Computed values

## W at the Σ3 (112) symmetric tilt boundary with a [1-10] tilt axis in fcc iridium, segregant areal density 1.38 nm^-2
DFT (PBEsol) results
remark: the same calculation in r2SCAN missed its lab check; the solute's site lies off the boundary plane
lowest segregation energy E_seg,min with respect to the most stable solute site in bulk Ir (negative if bound): 0.08 eV

## formation of RhH2(SiHCl2)(PF3)3 from RhH(PF3)3 and SiH2Cl2 by gas-phase oxidative addition
collision-limit rate theory on ωB97M-V//ωB97X-D3(BJ) results
remark: this method missed its lab check on rates; no saddle was found, and the real rate may be far lower; may be far slower at low pressure
decadic logarithm of an upper limit on the reaction rate constant in cm³ per molecule per second at 100 °C in the high-pressure limit: -9.6
decadic logarithm of an upper limit on the reaction rate constant in cm³ per molecule per second at 200 °C in the high-pressure limit: -9.6
decadic logarithm of an upper limit on the reaction rate constant in cm³ per molecule per second at 300 °C in the high-pressure limit: -9.5
decadic logarithm of an upper limit on the reaction rate constant in cm³ per molecule per second at 400 °C in the high-pressure limit: -9.5

## HfO2 [Pca21], polar orthorhombic structure, axes b < c < a, in shear on (110) along [001], other stresses relaxed
r2SCAN meta-GGA results
strain energy at 9.2% shear strain: 26.6 meV/atom

## β-Si3N4 (0001) surface without adsorbates, O atom (in CHO; bonded to C, and to Si of the surface) of reacted HCOOH (split into OH (on Si) and CHO (on N and Si)), θ = 0.67 nm⁻²
r2SCAN on r2SCAN+rVV10 geometries results
remark: the surface is metastable, as it has a lower form; other products may be lower; less sure, as electrons probably drifted into a level that the hole pulls down
final-state partial charge on O from Bader analysis, including the charge of the core hole: -0.78 e
extra electrons in the adsorbate's Bader volumes with the core hole relative to the ground state (overestimate of charge transfer): 0.48

## silicon dangling bond with two O back-bonds and one Si back-bond near the SiO2/Si(110) interface, 1.4 Å into the amorphous SiO2 from interface 1, total charge 0, reaction: Si-H + HCl → Si-Cl + H2
r2SCAN meta-GGA results
remark: one path at one site in one model; not checked against measurements
ΔEIS relative to a lone neutral passivated DB and HCl gas: 0.31 eV
transition-state energy relative to the isolated neutral passivated site and gas-phase HCl: 1.58 eV
reaction energy from isolated reactants to isolated products: -0.45 eV

## (Mg, Si)-codoped w-Al0.67Sc0.33N with Mg on 8.33% and Si on 8.33% of cation sites, unstressed, one Al24Sc16Si4Mg4N48 SQS, +P to −P along the lowest unconstrained path located, 48 f.u. switched
HSE06 on r2SCAN+rVV10 geometries results
calculated band gap Eg (at the transition state): 3.8 eV

## alpha-quartz SiO2, magnesium–sulfur complex (Mg_Si–S_O), charge +1, spin 1/2, about C1 symmetry, nucleus: Si with 3 O at 1.59 to 1.61 Å and 1 S at 2.32 Å, 2.32 Å from the atom with the most spin
PBEsol on HSE06 geometries results
remark: this charge is never the stable one; the isotropic part lacks core polarization
²⁹Si a_iso: 13.3 MHz
b(²⁹Si) (A∥ = a + 2b): -0.95 MHz

## amorphous In-Ga-Zn-O (In:Ga:Zn = 10:1:1), H atom (of a hydroxyl; nearest O at 0.974 and 2.27 Å; its O has In at 2.14 Å (which has 6 O), In at 2.20 Å (5 O), In at 2.39 Å (6 O)) at an O vacancy holding two H (charge +2; as one H on metal and a hydroxyl; the missing O was bonded to 2 In and 1 Ga; nearest metals Ga at 1.8 Å, In at 2.0 Å, In at 2.3 Å, In at 3.2 Å and In at 3.5 Å)
HSE06 on r2SCAN geometries results
remark: such values missed their lab check, which had only other elements; a learned potential made the glass
C_Q(²H): 0.272 MHz
asymmetry parameter of the nuclear quadrupole interaction: 0.04

## 2×1-reconstructed Si(100) slab with both atoms of every dimer singly Br-terminated, Al atom (in C2H6Al; bonded to 2 C, and to Br of the surface) of reacted AlMe3 (split into C2H6AlBr (with Br from the slab, with no bond to the surface) and CH3 (on Si)), θ = 0.85 nm⁻²
HSE06 ΔSCF on r2SCAN+rVV10 geometries results
remark: not checked against measurements; other products may be lower
Al 2p3/2 XPS binding energy relative to that of Al with 3 C neighbours in trimethylaluminium vapour: -0.13 eV

## CHOH adsorbed on Ru(0001) precovered with 5.9 CH3 per nm², 1.02 nm² cell
RPBE//rev-vdW-DF2 results
remark: the same calculation in rev-vdW-DF2 missed its lab check on clean surfaces; an adsorbed state may be short-lived
formation energy (gas-phase references: CH4, H2O, H2): 2.46 eV
coverage-induced change in adsorption energy from the clean surface (positive if weaker): 0.48 eV

## gaseous WCl5(NEt2), name: pentachloro(diethylamido)tungsten
ωB97M-V//ωB97X-D3(BJ) results
remark: not checked against measurements; the ion is at best metastable
adiabatic ionization potential: 8.61 eV

## clean anatase TiO2(101), C atom (bonded to 3 H and C) of intact adsorbed EtOH, θ = 0.86 nm⁻²
HSE06 ΔSCF on r2SCAN+rVV10 geometries results
remark: not checked against measurements
C 1s core-level shift relative to C bonded to 3 H and C in gas-phase EtOH: -0.28 eV